* GeSbAs<sub>2</sub> (Cm): DFT (PBEsol) formation energy 0.0 eV/atom
* Ti3AlC (Pm-3m): r2SCAN meta-GGA density of states within about 0.2 eV of the Fermi level 0.560 states/eV per atom
* ordered InSe<sub>0.75</sub>S<sub>0.25</sub> (R3m), external pressure of 1 GPa: r2SCAN+D3(BJ) lowest optical phonon at the zone centre (negative if imaginary) 22.80 cm⁻¹
* ScGaAl<sub>2</sub>N<sub>4</sub> (P-42m): r2SCAN meta-GGA electron effective mass 0.31 m_e